Relaxed structures from a DFT study of Ru(CO)5 adsorbed on Al-terminated RuAl(100) precovered with 6.2 CO per nm²

They can include metastable forms and reference structures, such as a clean host or a free molecule. Learned potentials proposed many of the starting structures, and made any amorphous part.

A slab (Al72C15O15Ru55), relaxed in rev-vdW-DF2 with the first 72 atoms held:
157
Lattice="12.6974 0 0 0 12.6974 0 0 0 30" pbc="T T F"
Al 0 0 6
Al 4.233 0 6
Al 8.465 0 6
Al 2.116 2.116 6
Al 6.349 2.116 6
Al 10.581 2.116 6
Al 0 4.233 6
Al 4.233 4.233 6
Al 8.465 4.233 6
Al 2.116 6.349 6
Al 6.349 6.349 6
Al 10.581 6.349 6
Al 0 8.465 6
Al 4.233 8.465 6
Al 8.465 8.465 6
Al 2.116 10.581 6
Al 6.349 10.581 6
Al 10.581 10.581 6
Ru 2.116 0 7.496
Ru 6.349 0 7.496
Ru 10.581 0 7.496
Ru 0 2.116 7.496
Ru 4.233 2.116 7.496
Ru 8.465 2.116 7.496
Ru 2.116 4.233 7.496
Ru 6.349 4.233 7.496
Ru 10.581 4.233 7.496
Ru 0 6.349 7.496
Ru 4.233 6.349 7.496
Ru 8.465 6.349 7.496
Ru 2.116 8.465 7.496
Ru 6.349 8.465 7.496
Ru 10.581 8.465 7.496
Ru 0 10.581 7.496
Ru 4.233 10.581 7.496
Ru 8.465 10.581 7.496
Al 0 0 8.993
Al 4.233 0 8.993
Al 8.465 0 8.993
Al 2.116 2.116 8.993
Al 6.349 2.116 8.993
Al 10.581 2.116 8.993
Al 0 4.233 8.993
Al 4.233 4.233 8.993
Al 8.465 4.233 8.993
Al 2.116 6.349 8.993
Al 6.349 6.349 8.993
Al 10.581 6.349 8.993
Al 0 8.465 8.993
Al 4.233 8.465 8.993
Al 8.465 8.465 8.993
Al 2.116 10.581 8.993
Al 6.349 10.581 8.993
Al 10.581 10.581 8.993
Ru 2.116 0 10.489
Ru 6.349 0 10.489
Ru 10.581 0 10.489
Ru 0 2.116 10.489
Ru 4.233 2.116 10.489
Ru 8.465 2.116 10.489
Ru 2.116 4.233 10.489
Ru 6.349 4.233 10.489
Ru 10.581 4.233 10.489
Ru 0 6.349 10.489
Ru 4.233 6.349 10.489
Ru 8.465 6.349 10.489
Ru 2.116 8.465 10.489
Ru 6.349 8.465 10.489
Ru 10.581 8.465 10.489
Ru 0 10.581 10.489
Ru 4.233 10.581 10.489
Ru 8.465 10.581 10.489
Al 2.079 2.11 11.943
Al 4.236 4.274 11.948
Al 10.574 6.311 11.943
Al 0.041 8.468 11.948
Al 8.469 0.004 11.963
Al 6.351 2.106 11.964
Al 10.569 2.104 11.976
Al 8.46 4.224 11.978
Al 12.69 4.225 11.97
Al 2.122 6.354 11.964
Al 6.362 6.357 11.976
Al 4.25 8.482 11.981
Al 8.455 8.477 11.972
Al 2.124 10.594 11.976
Al 6.342 10.574 11.968
Al 10.571 10.584 11.965
Al 4.244 12.688 11.971
Al 12.689 12.692 11.978
Ru 4.181 2.174 13.401
Ru 10.639 8.413 13.403
Ru 2.103 0.013 13.515
Ru 0.001 2.108 13.524
Ru 8.413 2.11 13.535
Ru 2.109 4.218 13.502
Ru 6.336 4.243 13.539
Ru 10.574 4.233 13.524
Ru 8.478 6.335 13.516
Ru 12.683 6.341 13.502
Ru 4.264 6.367 13.507
Ru 2.135 8.496 13.507
Ru 0.011 10.568 13.539
Ru 10.574 12.645 13.537
Ru 6.378 8.475 13.552
Ru 4.243 10.609 13.55
Ru 8.417 10.627 13.574
Ru 6.395 12.649 13.571
Al 2.124 6.356 14.735
Al 4.191 0.126 14.815
Al 10.567 2.102 14.754
Al 6.211 2.153 14.828
Al 4.207 4.258 14.85
Al 0.027 8.439 14.85
Al 8.592 8.422 14.818
Al 10.619 10.443 14.829
Al 2.108 2.123 14.862
Al 8.459 4.221 14.872
Al 12.695 4.23 14.858
Al 10.589 6.339 14.863
Al 6.373 6.363 14.878
Al 4.234 8.466 14.87
Al 2.131 10.605 14.877
Al 12.686 12.691 14.872
Al 8.55 0.088 14.969
Al 6.256 10.49 15.02
C 8.394 10.662 15.632
C 6.431 12.623 15.633
O 5.468 0.862 16.132
O 9.329 9.701 16.135
C 2.252 1.924 16.863
C 8.447 4.01 16.881
C 0.032 4.261 16.884
C 4.197 4.354 16.869
C 6.591 6.479 16.881
C 10.391 6.477 16.864
C 4.109 8.334 16.885
C 0.126 8.433 16.87
C 2.276 10.825 16.878
C 12.503 12.666 16.884
Ru 7.461 11.694 17.197
C 8.721 0.2 17.971
O 2.345 1.814 18.006
O 8.436 3.91 18.027
O 0.045 4.273 18.035
O 4.201 4.388 18.02
O 6.696 6.546 18.026
O 10.282 6.565 18.008
O 4.053 8.274 18.034
O 0.163 8.439 18.02
O 2.363 10.934 18.021
O 12.424 12.646 18.032
O 9.487 0.94 18.426
C 7.914 10.202 18.389
C 6.001 12.212 18.404
O 8.158 9.295 19.049
O 5.116 12.495 19.079

A slab (Al72C15O15Ru55), relaxed in rev-vdW-DF2 with the first 72 atoms held:
157
Lattice="12.6974 0 0 0 12.6974 0 0 0 30" pbc="T T F"
Al 0 0 6
Al 4.233 0 6
Al 8.465 0 6
Al 2.116 2.116 6
Al 6.349 2.116 6
Al 10.581 2.116 6
Al 0 4.233 6
Al 4.233 4.233 6
Al 8.465 4.233 6
Al 2.116 6.349 6
Al 6.349 6.349 6
Al 10.581 6.349 6
Al 0 8.465 6
Al 4.233 8.465 6
Al 8.465 8.465 6
Al 2.116 10.581 6
Al 6.349 10.581 6
Al 10.581 10.581 6
Ru 2.116 0 7.496
Ru 6.349 0 7.496
Ru 10.581 0 7.496
Ru 0 2.116 7.496
Ru 4.233 2.116 7.496
Ru 8.465 2.116 7.496
Ru 2.116 4.233 7.496
Ru 6.349 4.233 7.496
Ru 10.581 4.233 7.496
Ru 0 6.349 7.496
Ru 4.233 6.349 7.496
Ru 8.465 6.349 7.496
Ru 2.116 8.465 7.496
Ru 6.349 8.465 7.496
Ru 10.581 8.465 7.496
Ru 0 10.581 7.496
Ru 4.233 10.581 7.496
Ru 8.465 10.581 7.496
Al 0 0 8.993
Al 4.233 0 8.993
Al 8.465 0 8.993
Al 2.116 2.116 8.993
Al 6.349 2.116 8.993
Al 10.581 2.116 8.993
Al 0 4.233 8.993
Al 4.233 4.233 8.993
Al 8.465 4.233 8.993
Al 2.116 6.349 8.993
Al 6.349 6.349 8.993
Al 10.581 6.349 8.993
Al 0 8.465 8.993
Al 4.233 8.465 8.993
Al 8.465 8.465 8.993
Al 2.116 10.581 8.993
Al 6.349 10.581 8.993
Al 10.581 10.581 8.993
Ru 2.116 0 10.489
Ru 6.349 0 10.489
Ru 10.581 0 10.489
Ru 0 2.116 10.489
Ru 4.233 2.116 10.489
Ru 8.465 2.116 10.489
Ru 2.116 4.233 10.489
Ru 6.349 4.233 10.489
Ru 10.581 4.233 10.489
Ru 0 6.349 10.489
Ru 4.233 6.349 10.489
Ru 8.465 6.349 10.489
Ru 2.116 8.465 10.489
Ru 6.349 8.465 10.489
Ru 10.581 8.465 10.489
Ru 0 10.581 10.489
Ru 4.233 10.581 10.489
Ru 8.465 10.581 10.489
Al 6.313 2.117 11.947
Al 8.46 4.274 11.947
Al 2.122 6.309 11.946
Al 0.003 0.007 11.966
Al 2.102 2.104 11.975
Al 10.585 2.094 11.96
Al 0 4.225 11.972
Al 4.228 4.23 11.979
Al 6.344 6.355 11.976
Al 10.585 6.36 11.967
Al 4.28 8.465 11.957
Al 8.476 8.484 11.985
Al 12.688 8.477 11.966
Al 2.105 10.583 11.962
Al 6.362 10.583 11.984
Al 10.573 10.581 11.964
Al 4.227 12.693 11.972
Al 8.476 12.686 11.973
Ru 8.415 2.173 13.401
Ru 2.167 8.413 13.397
Ru 6.336 0.012 13.523
Ru 4.233 2.103 13.51
Ru 2.098 4.232 13.524
Ru 6.345 4.235 13.52
Ru 10.573 4.224 13.499
Ru 0.025 6.337 13.523
Ru 4.233 6.343 13.515
Ru 8.456 6.366 13.505
Ru 6.369 8.477 13.535
Ru 10.614 8.488 13.541
Ru 4.243 10.577 13.521
Ru 2.113 12.646 13.531
Ru 12.643 2.116 13.551
Ru 8.48 10.611 13.555
Ru 12.649 10.628 13.567
Ru 10.627 12.651 13.578
Al 8.421 0.129 14.822
Al 2.11 2.102 14.754
Al 10.44 2.153 14.832
Al 8.451 4.259 14.845
Al 10.58 6.354 14.755
Al 0.13 8.429 14.817
Al 2.153 10.443 14.821
Al 6.337 2.134 14.856
Al 4.225 4.224 14.858
Al 12.684 4.225 14.877
Al 2.144 6.342 14.865
Al 6.342 6.353 14.865
Al 4.25 8.449 14.851
Al 8.474 8.464 14.876
Al 6.36 10.594 14.873
Al 4.222 12.692 14.872
Al 0.097 0.078 14.966
Al 10.496 10.492 15.025
C 12.615 10.671 15.638
C 10.658 12.636 15.633
O 9.697 0.868 16.142
O 0.853 9.699 16.128
C 8.723 4.287 16.845
C 6.492 1.994 16.863
C 4.09 4.049 16.869
C 12.434 4.235 16.884
C 6.296 6.332 16.884
C 2.03 6.428 16.875
C 8.664 8.415 16.888
C 4.12 8.654 16.853
C 6.46 10.727 16.887
C 4 12.69 16.88
Ru 11.709 11.716 17.199
C 0.06 0.425 17.949
O 6.586 1.913 18.008
O 4.018 3.956 18.015
O 8.855 4.273 17.99
O 12.285 4.259 18.024
O 6.275 6.326 18.036
O 1.956 6.486 18.023
O 8.758 8.409 18.036
O 4.037 8.769 17.997
O 6.509 10.786 18.035
O 3.886 12.687 18.025
O 0.719 1.274 18.38
C 12.385 10.351 18.445
C 10.164 12.023 18.36
O 9.219 12.185 18.993
O 0.06 9.529 19.154

A slab (Al72C15O15Ru55), relaxed in rev-vdW-DF2 with the first 72 atoms held:
157
Lattice="12.6974 0 0 0 12.6974 0 0 0 30" pbc="T T F"
Al 0 0 6
Al 4.233 0 6
Al 8.465 0 6
Al 2.116 2.116 6
Al 6.349 2.116 6
Al 10.581 2.116 6
Al 0 4.233 6
Al 4.233 4.233 6
Al 8.465 4.233 6
Al 2.116 6.349 6
Al 6.349 6.349 6
Al 10.581 6.349 6
Al 0 8.465 6
Al 4.233 8.465 6
Al 8.465 8.465 6
Al 2.116 10.581 6
Al 6.349 10.581 6
Al 10.581 10.581 6
Ru 2.116 0 7.496
Ru 6.349 0 7.496
Ru 10.581 0 7.496
Ru 0 2.116 7.496
Ru 4.233 2.116 7.496
Ru 8.465 2.116 7.496
Ru 2.116 4.233 7.496
Ru 6.349 4.233 7.496
Ru 10.581 4.233 7.496
Ru 0 6.349 7.496
Ru 4.233 6.349 7.496
Ru 8.465 6.349 7.496
Ru 2.116 8.465 7.496
Ru 6.349 8.465 7.496
Ru 10.581 8.465 7.496
Ru 0 10.581 7.496
Ru 4.233 10.581 7.496
Ru 8.465 10.581 7.496
Al 0 0 8.993
Al 4.233 0 8.993
Al 8.465 0 8.993
Al 2.116 2.116 8.993
Al 6.349 2.116 8.993
Al 10.581 2.116 8.993
Al 0 4.233 8.993
Al 4.233 4.233 8.993
Al 8.465 4.233 8.993
Al 2.116 6.349 8.993
Al 6.349 6.349 8.993
Al 10.581 6.349 8.993
Al 0 8.465 8.993
Al 4.233 8.465 8.993
Al 8.465 8.465 8.993
Al 2.116 10.581 8.993
Al 6.349 10.581 8.993
Al 10.581 10.581 8.993
Ru 2.116 0 10.489
Ru 6.349 0 10.489
Ru 10.581 0 10.489
Ru 0 2.116 10.489
Ru 4.233 2.116 10.489
Ru 8.465 2.116 10.489
Ru 2.116 4.233 10.489
Ru 6.349 4.233 10.489
Ru 10.581 4.233 10.489
Ru 0 6.349 10.489
Ru 4.233 6.349 10.489
Ru 8.465 6.349 10.489
Ru 2.116 8.465 10.489
Ru 6.349 8.465 10.489
Ru 10.581 8.465 10.489
Ru 0 10.581 10.489
Ru 4.233 10.581 10.489
Ru 8.465 10.581 10.489
Al 10.577 2.158 11.948
Al 4.239 4.195 11.943
Al 2.075 6.353 11.948
Al 0.037 12.691 11.943
Al 2.124 2.109 11.97
Al 6.354 2.108 11.978
Al 8.452 4.241 11.976
Al 12.692 4.238 11.964
Al 6.358 6.361 11.972
Al 10.563 6.367 11.98
Al 4.242 8.468 11.965
Al 8.472 8.458 11.968
Al 12.689 8.478 11.976
Al 2.124 10.576 11.978
Al 6.345 10.585 11.963
Al 10.569 10.572 11.972
Al 4.245 12.685 11.976
Al 8.462 12.688 11.965
Ru 10.633 0.058 13.402
Ru 4.175 6.297 13.402
Ru 0.007 2.102 13.501
Ru 4.24 2.117 13.525
Ru 8.478 2.128 13.54
Ru 2.13 4.226 13.501
Ru 6.336 4.22 13.516
Ru 10.55 4.251 13.506
Ru 12.679 6.38 13.506
Ru 2.105 8.452 13.539
Ru 4.238 10.529 13.536
Ru 0.013 10.594 13.516
Ru 2.115 12.69 13.525
Ru 6.401 12.692 13.536
Ru 8.436 6.36 13.551
Ru 6.396 8.511 13.572
Ru 10.57 8.494 13.551
Ru 8.418 10.534 13.572
Al 12.689 4.24 14.734
Al 8.603 0.037 14.829
Al 10.607 2.143 14.85
Al 2.09 6.323 14.85
Al 6.222 6.307 14.816
Al 4.195 8.327 14.829
Al 10.623 10.708 14.816
Al 4.247 12.683 14.755
Al 0.009 0.008 14.863
Al 2.118 2.114 14.858
Al 6.355 2.105 14.873
Al 4.225 4.224 14.863
Al 8.441 4.248 14.878
Al 10.58 6.35 14.87
Al 12.682 8.489 14.878
Al 2.127 10.575 14.873
Al 8.556 8.374 15.02
Al 6.262 10.669 14.967
C 6.421 8.547 15.633
C 8.382 10.509 15.633
O 5.486 7.584 16.134
O 9.345 11.444 16.134
C 6.379 1.915 16.884
C 2.08 2.155 16.884
C 10.632 2.257 16.869
C 4.423 4.37 16.863
C 8.223 4.385 16.88
C 10.717 6.213 16.884
C 1.976 6.303 16.869
C 12.541 8.709 16.879
C 2.32 10.543 16.884
C 12.565 12.506 16.864
Ru 7.346 9.583 17.197
O 6.398 1.829 18.031
O 2.065 2.171 18.035
O 10.641 2.305 18.019
O 4.532 4.463 18.007
O 8.115 4.468 18.023
O 10.781 6.149 18.032
O 1.929 6.299 18.019
O 12.456 8.817 18.022
O 2.408 10.517 18.03
C 6.111 10.82 17.959
O 12.474 12.398 18.007
C 6.856 8.111 18.4
C 8.818 10.075 18.4
O 5.357 11.576 18.407
O 6.591 7.217 19.07
O 9.711 10.343 19.071

A slab (Al72C15O15Ru55), relaxed in rev-vdW-DF2 with the first 72 atoms held:
157
Lattice="12.6974 0 0 0 12.6974 0 0 0 30" pbc="T T F"
Al 0 0 6
Al 4.233 0 6
Al 8.465 0 6
Al 2.116 2.116 6
Al 6.349 2.116 6
Al 10.581 2.116 6
Al 0 4.233 6
Al 4.233 4.233 6
Al 8.465 4.233 6
Al 2.116 6.349 6
Al 6.349 6.349 6
Al 10.581 6.349 6
Al 0 8.465 6
Al 4.233 8.465 6
Al 8.465 8.465 6
Al 2.116 10.581 6
Al 6.349 10.581 6
Al 10.581 10.581 6
Ru 2.116 0 7.496
Ru 6.349 0 7.496
Ru 10.581 0 7.496
Ru 0 2.116 7.496
Ru 4.233 2.116 7.496
Ru 8.465 2.116 7.496
Ru 2.116 4.233 7.496
Ru 6.349 4.233 7.496
Ru 10.581 4.233 7.496
Ru 0 6.349 7.496
Ru 4.233 6.349 7.496
Ru 8.465 6.349 7.496
Ru 2.116 8.465 7.496
Ru 6.349 8.465 7.496
Ru 10.581 8.465 7.496
Ru 0 10.581 7.496
Ru 4.233 10.581 7.496
Ru 8.465 10.581 7.496
Al 0 0 8.993
Al 4.233 0 8.993
Al 8.465 0 8.993
Al 2.116 2.116 8.993
Al 6.349 2.116 8.993
Al 10.581 2.116 8.993
Al 0 4.233 8.993
Al 4.233 4.233 8.993
Al 8.465 4.233 8.993
Al 2.116 6.349 8.993
Al 6.349 6.349 8.993
Al 10.581 6.349 8.993
Al 0 8.465 8.993
Al 4.233 8.465 8.993
Al 8.465 8.465 8.993
Al 2.116 10.581 8.993
Al 6.349 10.581 8.993
Al 10.581 10.581 8.993
Ru 2.116 0 10.489
Ru 6.349 0 10.489
Ru 10.581 0 10.489
Ru 0 2.116 10.489
Ru 4.233 2.116 10.489
Ru 8.465 2.116 10.489
Ru 2.116 4.233 10.489
Ru 6.349 4.233 10.489
Ru 10.581 4.233 10.489
Ru 0 6.349 10.489
Ru 4.233 6.349 10.489
Ru 8.465 6.349 10.489
Ru 2.116 8.465 10.489
Ru 6.349 8.465 10.489
Ru 10.581 8.465 10.489
Ru 0 10.581 10.489
Ru 4.233 10.581 10.489
Ru 8.465 10.581 10.489
Al 6.312 2.117 11.947
Al 8.46 4.275 11.947
Al 2.122 6.31 11.947
Al 0.004 0.006 11.965
Al 2.102 2.104 11.975
Al 10.585 2.094 11.959
Al 0 4.226 11.971
Al 4.228 4.23 11.979
Al 6.344 6.354 11.976
Al 10.586 6.361 11.968
Al 4.279 8.465 11.957
Al 8.477 8.483 11.984
Al 12.688 8.477 11.967
Al 2.105 10.583 11.964
Al 6.361 10.583 11.983
Al 10.574 10.58 11.964
Al 4.226 12.693 11.972
Al 8.476 12.686 11.972
Ru 8.416 2.173 13.4
Ru 2.168 8.414 13.398
Ru 6.336 0.012 13.521
Ru 4.233 2.103 13.511
Ru 12.644 2.116 13.548
Ru 2.098 4.232 13.523
Ru 6.345 4.235 13.52
Ru 10.574 4.224 13.5
Ru 0.025 6.337 13.525
Ru 4.233 6.342 13.516
Ru 8.457 6.366 13.505
Ru 6.369 8.476 13.534
Ru 10.615 8.489 13.542
Ru 4.243 10.577 13.521
Ru 2.111 12.646 13.535
Ru 8.479 10.61 13.551
Ru 12.649 10.628 13.573
Ru 10.628 12.65 13.572
Al 8.422 0.127 14.817
Al 2.109 2.103 14.754
Al 10.44 2.15 14.829
Al 8.451 4.258 14.845
Al 10.581 6.354 14.757
Al 0.132 8.427 14.82
Al 2.156 10.443 14.825
Al 6.338 2.133 14.855
Al 4.225 4.224 14.858
Al 12.685 4.226 14.876
Al 2.146 6.341 14.866
Al 6.343 6.352 14.865
Al 4.252 8.448 14.851
Al 8.474 8.465 14.875
Al 6.36 10.594 14.872
Al 4.222 12.691 14.873
Al 0.089 0.084 14.966
Al 10.489 10.496 15.024
C 12.622 10.667 15.636
C 10.661 12.628 15.633
O 9.697 0.864 16.135
O 0.856 9.698 16.134
C 8.725 4.282 16.846
C 6.499 1.996 16.862
C 4.089 4.047 16.869
C 12.477 4.172 16.888
C 6.299 6.329 16.884
C 2.033 6.427 16.876
C 8.673 8.409 16.886
C 4.135 8.658 16.854
C 6.502 10.736 16.883
C 4.041 12.674 16.885
Ru 11.703 11.71 17.198
C 0.193 0.302 17.949
O 6.597 1.917 18.007
O 4.017 3.954 18.015
O 12.358 4.145 18.031
O 8.857 4.265 17.99
O 6.281 6.321 18.036
O 1.962 6.485 18.024
O 8.775 8.399 18.033
O 4.062 8.774 17.999
O 6.58 10.806 18.029
O 3.959 12.661 18.033
O 0.918 1.095 18.381
C 12.228 10.255 18.41
C 10.21 12.157 18.39
O 9.3 12.396 19.049
O 12.505 9.365 19.081

A slab (Al72C15O15Ru55), relaxed in rev-vdW-DF2 with the first 72 atoms held:
157
Lattice="12.6974 0 0 0 12.6974 0 0 0 30" pbc="T T F"
Al 0 0 6
Al 4.233 0 6
Al 8.465 0 6
Al 2.116 2.116 6
Al 6.349 2.116 6
Al 10.581 2.116 6
Al 0 4.233 6
Al 4.233 4.233 6
Al 8.465 4.233 6
Al 2.116 6.349 6
Al 6.349 6.349 6
Al 10.581 6.349 6
Al 0 8.465 6
Al 4.233 8.465 6
Al 8.465 8.465 6
Al 2.116 10.581 6
Al 6.349 10.581 6
Al 10.581 10.581 6
Ru 2.116 0 7.496
Ru 6.349 0 7.496
Ru 10.581 0 7.496
Ru 0 2.116 7.496
Ru 4.233 2.116 7.496
Ru 8.465 2.116 7.496
Ru 2.116 4.233 7.496
Ru 6.349 4.233 7.496
Ru 10.581 4.233 7.496
Ru 0 6.349 7.496
Ru 4.233 6.349 7.496
Ru 8.465 6.349 7.496
Ru 2.116 8.465 7.496
Ru 6.349 8.465 7.496
Ru 10.581 8.465 7.496
Ru 0 10.581 7.496
Ru 4.233 10.581 7.496
Ru 8.465 10.581 7.496
Al 0 0 8.993
Al 4.233 0 8.993
Al 8.465 0 8.993
Al 2.116 2.116 8.993
Al 6.349 2.116 8.993
Al 10.581 2.116 8.993
Al 0 4.233 8.993
Al 4.233 4.233 8.993
Al 8.465 4.233 8.993
Al 2.116 6.349 8.993
Al 6.349 6.349 8.993
Al 10.581 6.349 8.993
Al 0 8.465 8.993
Al 4.233 8.465 8.993
Al 8.465 8.465 8.993
Al 2.116 10.581 8.993
Al 6.349 10.581 8.993
Al 10.581 10.581 8.993
Ru 2.116 0 10.489
Ru 6.349 0 10.489
Ru 10.581 0 10.489
Ru 0 2.116 10.489
Ru 4.233 2.116 10.489
Ru 8.465 2.116 10.489
Ru 2.116 4.233 10.489
Ru 6.349 4.233 10.489
Ru 10.581 4.233 10.489
Ru 0 6.349 10.489
Ru 4.233 6.349 10.489
Ru 8.465 6.349 10.489
Ru 2.116 8.465 10.489
Ru 6.349 8.465 10.489
Ru 10.581 8.465 10.489
Ru 0 10.581 10.489
Ru 4.233 10.581 10.489
Ru 8.465 10.581 10.489
Al 0.004 0 11.945
Al 4.23 0 11.957
Al 8.463 0 11.955
Al 2.123 2.12 11.97
Al 6.347 2.118 11.969
Al 10.576 2.122 11.964
Al 4.238 4.232 11.962
Al 8.462 4.237 11.963
Al 12.693 4.232 11.953
Al 2.121 6.348 11.965
Al 6.347 6.348 11.971
Al 10.583 6.348 11.967
Al 4.238 8.465 11.961
Al 8.462 8.46 11.963
Al 12.693 8.465 11.953
Al 2.123 10.578 11.969
Al 6.347 10.58 11.968
Al 10.576 10.576 11.964
Ru 2.115 0 13.511
Ru 6.348 0 13.483
Ru 10.581 0 13.487
Ru 0 2.116 13.492
Ru 4.229 2.115 13.542
Ru 8.467 2.137 13.524
Ru 2.117 4.231 13.533
Ru 6.364 4.212 13.523
Ru 10.562 4.23 13.522
Ru 0.01 6.349 13.48
Ru 4.213 6.349 13.528
Ru 8.488 6.349 13.509
Ru 2.117 8.466 13.528
Ru 6.364 8.485 13.522
Ru 10.562 8.467 13.521
Ru -0.001 10.581 13.491
Ru 4.229 10.582 13.541
Ru 8.467 10.56 13.523
Al 8.465 0 14.742
Al 4.24 0 14.78
Al 12.688 0 14.753
Al 10.585 2.109 14.849
Al 4.245 4.234 14.78
Al 12.681 4.236 14.756
Al 6.366 6.349 14.757
Al 4.244 8.463 14.778
Al 12.681 8.461 14.755
Al 10.586 10.588 14.848
Al 2.105 2.112 14.86
Al 6.353 2.1 14.867
Al 8.463 4.25 14.881
Al 2.098 6.349 14.87
Al 10.6 6.349 14.857
Al 8.463 8.448 14.881
Al 2.106 10.584 14.857
Al 6.353 10.596 14.865
C 6.6 1.78 16.844
C 1.72 1.947 16.84
C 10.925 6.355 16.849
C 1.719 10.713 16.837
C 6.606 10.909 16.841
C 10.722 1.972 16.863
C 8.422 4.383 16.894
C 1.876 6.383 16.882
C 8.42 8.314 16.893
C 10.721 10.717 16.863
O 6.819 1.589 17.961
O 1.442 1.827 17.953
O 10.795 1.908 18.01
O 8.418 4.428 18.046
O 1.723 6.409 18.023
O 11.072 6.359 17.993
O 8.414 8.268 18.045
O 1.44 10.805 17.953
O 10.793 10.777 18.011
O 6.83 11.097 17.958
O 4.185 9.904 19.142
O 4.166 2.669 19.186
C 4.145 1.646 19.72
C 4.157 10.917 19.694
O 1.019 12.612 20.574
C 2.165 12.616 20.584
Ru 4.117 12.623 20.635
C 6.069 12.629 20.705
O 7.212 12.633 20.767
C 4.055 12.622 22.585
O 4.016 12.626 23.735

A slab (Al72C15O15Ru55), relaxed in rev-vdW-DF2 with the first 72 atoms held:
157
Lattice="12.6974 0 0 0 12.6974 0 0 0 32.5" pbc="T T F"
Al 0 0 6
Al 4.233 0 6
Al 8.465 0 6
Al 2.116 2.116 6
Al 6.349 2.116 6
Al 10.581 2.116 6
Al 0 4.233 6
Al 4.233 4.233 6
Al 8.465 4.233 6
Al 2.116 6.349 6
Al 6.349 6.349 6
Al 10.581 6.349 6
Al 0 8.465 6
Al 4.233 8.465 6
Al 8.465 8.465 6
Al 2.116 10.581 6
Al 6.349 10.581 6
Al 10.581 10.581 6
Ru 2.116 0 7.496
Ru 6.349 0 7.496
Ru 10.581 0 7.496
Ru 0 2.116 7.496
Ru 4.233 2.116 7.496
Ru 8.465 2.116 7.496
Ru 2.116 4.233 7.496
Ru 6.349 4.233 7.496
Ru 10.581 4.233 7.496
Ru 0 6.349 7.496
Ru 4.233 6.349 7.496
Ru 8.465 6.349 7.496
Ru 2.116 8.465 7.496
Ru 6.349 8.465 7.496
Ru 10.581 8.465 7.496
Ru 0 10.581 7.496
Ru 4.233 10.581 7.496
Ru 8.465 10.581 7.496
Al 0 0 8.993
Al 4.233 0 8.993
Al 8.465 0 8.993
Al 2.116 2.116 8.993
Al 6.349 2.116 8.993
Al 10.581 2.116 8.993
Al 0 4.233 8.993
Al 4.233 4.233 8.993
Al 8.465 4.233 8.993
Al 2.116 6.349 8.993
Al 6.349 6.349 8.993
Al 10.581 6.349 8.993
Al 0 8.465 8.993
Al 4.233 8.465 8.993
Al 8.465 8.465 8.993
Al 2.116 10.581 8.993
Al 6.349 10.581 8.993
Al 10.581 10.581 8.993
Ru 2.116 0 10.489
Ru 6.349 0 10.489
Ru 10.581 0 10.489
Ru 0 2.116 10.489
Ru 4.233 2.116 10.489
Ru 8.465 2.116 10.489
Ru 2.116 4.233 10.489
Ru 6.349 4.233 10.489
Ru 10.581 4.233 10.489
Ru 0 6.349 10.489
Ru 4.233 6.349 10.489
Ru 8.465 6.349 10.489
Ru 2.116 8.465 10.489
Ru 6.349 8.465 10.489
Ru 10.581 8.465 10.489
Ru 0 10.581 10.489
Ru 4.233 10.581 10.489
Ru 8.465 10.581 10.489
Al 0 0 11.952
Al 4.231 0 11.953
Al 8.465 0 11.962
Al 2.118 2.118 11.967
Al 6.352 2.114 11.968
Al 10.576 2.119 11.971
Al 4.238 4.234 11.957
Al 8.464 4.235 11.964
Al 12.691 4.23 11.955
Al 2.119 6.349 11.962
Al 6.349 6.349 11.968
Al 10.584 6.349 11.967
Al 4.238 8.464 11.957
Al 8.464 8.463 11.964
Al 12.691 8.467 11.955
Al 2.118 10.58 11.967
Al 6.352 10.583 11.968
Al 10.576 10.578 11.972
Ru 2.116 0 13.519
Ru 6.348 -0.001 13.496
Ru 10.58 0 13.505
Ru 0.003 2.116 13.507
Ru 4.228 2.117 13.516
Ru 8.465 2.137 13.539
Ru 2.117 4.233 13.524
Ru 6.364 4.213 13.516
Ru 10.56 4.23 13.524
Ru 0.01 6.349 13.484
Ru 4.214 6.349 13.521
Ru 8.487 6.349 13.506
Ru 2.117 8.465 13.524
Ru 6.364 8.485 13.516
Ru 10.56 8.467 13.524
Ru 0.003 10.581 13.507
Ru 4.229 10.58 13.516
Ru 8.465 10.56 13.539
Al 4.24 0 14.769
Al 8.463 0 14.758
Al 12.69 0 14.768
Al 4.245 4.232 14.768
Al 12.682 4.238 14.758
Al 6.364 6.349 14.754
Al 4.245 8.466 14.77
Al 12.682 8.459 14.758
Al 2.112 2.116 14.854
Al 6.347 2.103 14.865
Al 10.586 2.112 14.859
Al 8.46 4.253 14.885
Al 2.103 6.349 14.866
Al 10.599 6.349 14.858
Al 8.46 8.444 14.886
Al 2.112 10.582 14.855
Al 6.346 10.595 14.868
Al 10.586 10.585 14.86
C 6.276 1.945 16.879
C 2.055 2.075 16.879
C 10.695 2.08 16.881
C 8.367 4.438 16.892
C 1.918 6.353 16.881
C 10.908 6.35 16.854
C 8.381 8.276 16.894
C 2.078 10.612 16.88
C 10.69 10.612 16.882
C 6.267 10.715 16.886
O 6.259 1.874 18.03
O 2.014 2.049 18.029
O 10.739 2.088 18.032
O 8.33 4.526 18.042
O 1.789 6.356 18.025
O 11.042 6.352 18
O 8.357 8.204 18.046
O 2.054 10.632 18.031
O 10.73 10.598 18.033
O 6.244 10.758 18.037
O 5.444 7.43 19.583
C 5.942 7.523 20.62
O 9.507 6.972 21.032
C 8.508 7.237 21.528
Ru 6.8 7.682 22.363
C 7.502 9.418 22.914
C 5.082 8.089 23.186
O 7.917 10.443 23.233
C 6.995 6.155 23.561
O 4.068 8.323 23.668
O 7.108 5.254 24.269
